First-principles data

PbBi15Mg8Te32 in Cm / r2SCAN+rVV10 / magnetic moment 0.00 μB/atom
orthorhombic NbMoN3 in Cmcm / r²SCAN / magnetic moment 0.00 μB/atom
triclinic Zn3V5O15 in P-1 / r2SCAN+U (remark: the magnetic order is undecided) / magnetic moment 0.04 μB/atom
orthorhombic Cr2VBO6 in Pna2_1 / r²SCAN / magnetic moment 0.00 μB/atom
monoclinic KSr2LaGe2Se2S6 in P2_1/m / PBEsol / magnetic moment 0.00 μB/atom
Hf2Hg4Zn in P4/mmm / r²SCAN / magnetic moment 0.00 μB/atom
trigonal cadmium dichloride (CdCl2) in P-3m1 / r2SCAN+rVV10 / magnetic moment 0.00 μB/atom
tetragonal KNaPtSiTe4 in I4/mcm / r2SCAN+rVV10 / magnetic moment 0.00 μB/atom
rhombohedral CsBa6Zr7O21 in R-3 / PBEsol / magnetic moment 0.00 μB/atom
tetragonal KTa8C8 in I4/mmm / revTPSS / magnetic moment 0.00 μB/atom
hexagonal YCo3GeB in P6/mmm / r²SCAN (remark: the magnetic order is undecided) / magnetic moment 0.00 μB/atom
KNiH9C2O10 in P-1 / r2SCAN+U (remark: the magnetic order is undecided) / magnetic moment 0.09 μB/atom
tetragonal KAg2VO4 in I-42m / r2SCAN+rVV10 / magnetic moment 0.00 μB/atom
rhombohedral ScHf2ZrC2N2 in R-3m / r²SCAN / magnetic moment 0.00 μB/atom
triclinic Ag12Hg5PdGe6S24 in P1 / r2SCANh / magnetic moment 0.00 μB/atom
Ba7CuFe8As16O44 in P1 / r2SCAN+U (remark: the magnetic order is undecided) / magnetic moment 0.01 μB/atom
rhombohedral NaLi2Sr8Cu2Si4I2Cl3 in R-3m / r2SCAN+rVV10 / magnetic moment 0.00 μB/atom
tetragonal Sr2Nb6OF16 in I4/m / r²SCAN / magnetic moment 0.00 μB/atom
tetragonal CoGa3 in P4_2/mnm / r2SCAN+rVV10 / magnetic moment 0.00 μB/atom
orthorhombic BeSnP2 in Pna2_1 / r2SCAN+rVV10 / magnetic moment 0.00 μB/atom
orthorhombic Mn5Ge2 in Ibam / r²SCAN (remark: the magnetic order is undecided) / magnetic moment 0.36 μB/atom [measured: Mn5Ge2 (κ, low-temperature phase): saturation moment per atom = 0.14 μB (100 K, N-type ferrimagnet, compensation point 395 K)]
rhombohedral Ca3GeSe2S2 in R-3m / r2SCAN+rVV10 / magnetic moment 0.00 μB/atom
tetragonal Sr2TiGeO6 in P4/mmm / LDA / magnetic moment 0.00 μB/atom
tetragonal BaSrTh2Sc4Pt2Ge2N2 in P4/nmm / r²SCAN / magnetic moment 0.00 μB/atom